second transition state in the aqueous cleavage of the Ge-Ge bond of GeH(GeH3)(SiH3)-GeH3 (a cluster model of SiGe) by OH⁻, 3 further explicit waters, etchant at 1 mol/L, direct path with no adduct; at this point: H transfer
functional: B3LYP-D4/C-PCM
Ge-Ge distance (bond to the leaving group): 4.154 Å
magnitude of the imaginary frequency: 1306 cm-1

hydrogen interstitial defect in amorphous In-Ga-Zn oxide of metal composition In:Ga:Zn = 2:2:1, sample #6, 168 atoms
functional: r²SCAN
remark: a learned potential made the glass; not checked against measurements
mean energy over all O sites, relative to the most stable form found (charge +1): 0.91 eV
standard deviation of the energy over all O sites (charge +1): 0.37 eV

gas-phase reaction SiCl3I → SiCl2I + Cl
functional: a collision-limit estimate on CCSD(T)//PBE0-D3(BJ)
remark: not checked against measurements
log10 of an upper bound on the high-pressure rate constant in s⁻¹ (200 °C): -30.6
log10 of an upper bound on the high-pressure rate constant in s⁻¹ (300 °C): -22.2
log10 of an upper bound on the high-pressure rate constant in s⁻¹ (400 °C): -16.3

gas-phase reaction MoH2Cp2 + Si(OH)2(OSiH3)2 → MoH(OSi(OH)(OSiH3)2)Cp2 + H2, second reactant: a molecular model of a geminal silanol; surface modeled: silica
functional: PW6B95-D3(BJ)//ωB97X-D3(BJ)
remark: not checked against measurements
reaction enthalpy at 298 K: -20.1 kJ/mol

the reaction N2H4* → NH2NH* + H* on Ir(211)
functional: rev-vdW-DF2
N-H distance in the transition state (breaking bond): 1.50 Å
magnitude of the transition state's imaginary frequency (rigid slab): 1016 cm-1
net Bader charge on the adsorbate in the transition state: 0.06 e
zero-point correction to the forward barrier: -0.22 eV

F/O/Mo(110) (21.5 F nm⁻² adsorbed after ½ ML O in threefold hollows with 2×1 order), cell area 1.12 nm²
functional: r²SCAN+rVV10
remark: a rebuilt layer, which a real surface needn't reach; from a provisional projection
mean F-Mo ICOHP (added F bonded to 2 Mo): -3.24 eV
mean F-Mo bond order ICOBI (added F bonded to 2 Mo): 0.37

Pca2_1 HfO₂ (111) slab in vacuum (4 cation layers), polarization along c, 1 F⁻ adsorbed on the positive surface and 1 O replaced by F on the negative surface per 45 Å² cell
functional: r²SCAN+rVV10
remark: the same calculation in HSE06 missed its lab check; the k-mesh can miss a band edge
ionisation energy (from the bulk band edge, polarization's positive face): 7.92 eV
ionisation energy (from the bulk band edge, polarization's negative face): 7.34 eV

Al(N(CH₃)₂)I* → Al(N(CH₃)₂)* + I* on the Al-terminated γ-TiAl(110) surface
functional: rev-vdW-DF2
remark: this method missed its lab check; the saddle has no imaginary mode on a rigid slab; the top lies below the separated reactants or products
activation barrier from the adsorbed reactant: 0.71 eV

InGaZnO₄ (amorphous), O atom (bonded to 2 In, 1 Ga and 1 Zn; 3.08 Å from the defect) at an O vacancy holding two H (charge +2; as one H on metal and a hydroxyl; the missing O was bonded to 3 In and 1 Zn; nearest metals In at 2.0 Å, In at 2.3 Å, In at 2.4 Å, Zn at 2.4 Å and Zn at 3.0 Å)
functional: HSE06 on r²SCAN geometries
remark: such values missed their lab check; a learned potential made the glass
quadrupole coupling C_Q of ¹⁷O: -3.20 MHz

V_O + F near the interface of a-Al₂O₃ on a-InGaZn₄O₇, 0.2 Å from interface 2 on the amorphous InGaZn₄O₇ side
functional: HSE
remark: one site in one model; includes a wider rearrangement of the stack; not checked against measurements
binding energy (positive if bound) relative to a free F atom (charge +1 before and after): 6.29 eV
binding energy (positive if bound) relative to a free F atom (Fermi level at the CBM of amorphous InGaZn4O7): 5.90 eV

gas-phase dissociative electron attachment e⁻ + SnMe3Cl → SnMe3⁻ + Cl
functional: B2GP-PLYP-D3(BJ)//ωB97X-D3(BJ)
remark: not checked against measurements
thermochemical threshold energy at 0 K: 2.68 eV

Ag (Fm3̄m, #225), unsupported nanowire of diameter 1.51 nm with its axis along [110], made, 30 atoms per period
functional: PBEsol on rescaled r²SCAN geometries
density of states at the Fermi level: 0.305 states/(eV atom)

c-[C(CH₂)CHCHCHCH]* + O* → c-[C(CH)CHCHCHCH]* + OH* on Ru(0001)
functional: RPBE//rev-vdW-DF2
remark: not checked against measurements
reaction energy (each species adsorbed separately): 0.98 eV

S in place of one Ru atom 4.3 Å below the Al-terminated RuAl(100) surface
functional: rev-vdW-DF2
remark: this method missed its lab check on pure metals
substitution energy (S taken from gaseous H2S minus H2, Ru returned to solid Ru): 1.30 eV

the gas-phase ion-pair formation e⁻ + Hf(NCO)2 → Hf(NCO)⁺ + NCO⁻ + e⁻
functional: ωB97M-V//ωB97X-D3(BJ)
remark: not checked against measurements; spin-contaminated
thermochemical threshold energy at 0 K: 8.55 eV

β-Ga₂O₃, Zn-on-Ga substitution (Zn_Ga), charge +1, spin 1, on the Ga site with 4 O at a mean 1.84 Å, about Cs symmetry, nucleus: Ga with 4 O at 1.81 to 1.91 Å, 1.91 Å from the atom with the most spin, mean of 2 alike
functional: PBEsol on HSE06 geometries
quadrupole coupling eQVzz/h of ⁶⁹Ga: 25.1 MHz
net spin on the atom (in its Voronoi cell): -0.004 electrons

gas-phase dissociation SiPh(OMe)3 → SiPh(OMe)2 + OCH3
functional: B2GP-PLYP-D3(BJ)//ωB97X-D3(BJ)
remark: not checked against measurements
bond dissociation energy at 0 K: 5.25 eV

a-In-Ga-O (cation ratio In:Ga = 3:1), random atom, in the absence of defects
functional: HSE06 ΔSCF on r²SCAN geometries
remark: not checked against measurements; a learned potential made the glass
core-level In 3d binding-energy shift (relative to its element's mean in the defect-free film, mean over 8 sites): 0.01 eV
core-level In 3d binding-energy shift (relative to its element's mean in the defect-free film, lowest of 8 sites): -0.33 eV
core-level In 3d binding-energy shift (relative to its element's mean in the defect-free film, highest of 8 sites): 0.37 eV
scatter (1σ) of the core-level In 3d binding-energy shift (over 8 sites): 0.24 eV
core-level In 3d binding-energy shift (relative to its element's mean in the defect-free film, mean over the 5 sites where it's bonded to 5 O): 0.08 eV
core-level In 3d binding-energy shift (relative to its element's mean in the defect-free film, mean over the 3 sites where it's bonded to 6 O): -0.10 eV

free-standing (100) film of 2 cation layers cut from body-centred tetragonal (P42/mnm) AlN, hkl relative to a 5.3 Å × 5.3 Å × 3.1 Å cell, unpassivated
functional: r²SCAN+rVV10
remark: not checked against measurements; the film left that phase as it relaxed, and what it became depends on the search
spacing between cation layers 1 and 2 (counted from the surface, mean of both faces): 2.062 Å

clean Ge(001)-2×1, reaction SiH4(g) → SiH3* + H* (dissociative adsorption; SiH3 goes to the Sn atom and H to the Ge atom) at the two atoms of one dimer (bare Ge and bare Sn), 2.56 nm² cell
functional: r²SCAN+rVV10
remark: this method missed its lab check on barriers; the saddle covers only part of the step
activation barrier (from the adsorbed state): 0.45 eV
transition-state energy (relative to the separated reactants): 0.11 eV

reaction PtOBr₂(g) + e⁻ → PtOBr⁺(g) + Br(g) + 2e⁻
functional: r²SCAN-D4//ωB97X-D3(BJ)
remark: not checked against measurements; a ground state's spin is unsure
thermochemical threshold energy at 0 K: 12.08 eV

gaseous CHF2CH2, name: 2,2-difluoroethyl radical
functional: ωB97M-V//ωB97X-D3(BJ)
C 2p share of the orbital emptied by vertical ionization: 88 %
F 2p share of the orbital emptied by vertical ionization: 7 %
root-mean-square radius of the orbital emptied by vertical ionization: 1.3 Å

Si3N4 on the polar faces of Al0.25Ga0.75N, N atom (bonded to 1 H at 1.02 Å and 3 Si at 1.79 to 1.90 Å; 3.5 Å from the defect's centre; 3.2 Å into the amorphous Si3N4 from the interface at the metal face (0001) of Al0.25Ga0.75N) at an N vacancy (charge -1; 3.4 Å into the amorphous Si3N4 from the interface at the metal face (0001) of Al0.25Ga0.75N) in a stack
functional: r²SCAN ΔSCF on HSE06 geometries
remark: atoms' shifts narrowly missed their lab check; one small model of the interface; includes this model's interface dipole
core-level N 1s binding-energy shift (relative to the mean line inside the Al0.25Ga0.75N without the defect): 2.00 eV

SiC (P6₃mc, #186), single Shockley fault with Zhdanov notation (4,2) on (0001), 6H polytype, Zhdanov stacking sequence running towards the silicon face, 3% compression perpendicular to the plane, constant-stress conditions with the mechanical work included
functional: HSE06 on r²SCAN geometries
remark: not checked against measurements
fault energy: 2.2 mJ/m²

amorphous phase of Al₃O₃N, one H2 molecule, passing through a ring of 5 Al, 2 N and 3 O at one periodic cell's bottleneck, centred 1.67 Å from the nearest atom of the undisturbed structure, closest contact 1.71 Å between H of the gas and O of the glass
functional: PBE0-D3(BJ) on r²SCAN+rVV10 geometries
remark: not checked against measurements; a learned potential made the glass; bonds of the glass change; for the intact gas, which may also react with the glass
barrier to permeation (highest point of the easiest path through the glass, relative to the free gas): 2.04 eV
barrier to diffusion (highest point of the easiest path through the glass, relative to the lowest site): 1.71 eV

the gas-phase dissociative electron attachment e⁻ + SiCl3(NiPr2) → SiCl2(NiPr2)⁻ + Cl
functional: B2GP-PLYP-D3(BJ)//ωB97X-D3(BJ)
remark: not checked against measurements
thermochemical threshold energy at 0 K: 2.46 eV

H₂S/IrO₂(110), clean surface, coverage 0.83 per nm², reacted: split into SH (on Ir) and H (on O), 1 S-H bond opened
functional: rev-vdW-DF2
remark: the same calculation in r2SCAN+rVV10 missed its lab check; the thin slab distorts; other products may be lower
reactive adsorption energy from the gas (negative if exothermic): -2.70 eV

N₂ interstitial in amorphous Ga-Zn oxide with a cation ratio of Ga:Zn = 5:1, relative to N₂ gas with EF at the conduction band minimum, for a void-adjacent site whose q = 0 configuration is molecular N₂ with neither N metal-bound
functional: r²SCAN
remark: a learned potential made the glass; not checked against measurements; without dispersion; one site in one model
formation energy (charge 0): 1.12 eV

hydrogen–indium neutral-atom pair in isolation, collision: head-on, energy: CM frame, electronic state: lowest found
functional: scalar-relativistic PBE0
remark: not checked against measurements
distance of closest approach (at 1000 eV): 0.1993 Å
distance of closest approach (at 3000 eV): 0.1067 Å

hexagonal HfRuP
functional: r²SCAN + spin-orbit coupling
remark: not checked against measurements; the lattice has imaginary phonons at 295 K in one or more functionals
ballistic conductance per area (across the (0001) plane): 0.697 ×10¹⁵ S/m²
ballistic conductance per area (across the (10-10) plane): 0.266 ×10¹⁵ S/m²
ballistic conductance per area (across the (11-20) plane): 0.267 ×10¹⁵ S/m²
ballistic conductance per area (across the (10-11) plane): 0.611 ×10¹⁵ S/m²
ballistic conductance per area (mean over all planes): 0.455 ×10¹⁵ S/m²

Si0.5Ge0.5(100)-(2×1), with one F on each dimer atom, etch step F2(g) → F (on a further Si) + F (on the site's own Si and its neighbour Ge), with the surface's Si-Ge parted (the first reaction of F2 near the Si-Si back bond of (*Ge)(*GeF)(*Si)SiF), at a site with one Si that starts bonded to F at 1.59, Si at 2.35, Ge at 2.39 and Ge at 2.47 Å, 1.22 nm² cell
functional: r²SCAN+rVV10
remark: one random arrangement of the alloy
zero-point correction to the adsorption energy before reaction: 0.03 eV
zero-point correction to the reaction energy (from the separated reactants to the product): 0.06 eV

Al(CH₃)₃Br(ads) → Al(CH₃)₃(ads) + Br(ads) on the W(110) surface
functional: harmonic transition-state theory on RPBE//rev-vdW-DF2
remark: a bond is so stretched that an adsorbate may be little more than its pieces; no saddle, as the path falls straight to the products; further bonds break past the saddle
log10 of the forward rate constant in s⁻¹ (200 °C): 10.6
log10 of the forward rate constant in s⁻¹ (300 °C): 10.9
log10 of the forward rate constant in s⁻¹ (400 °C): 11.1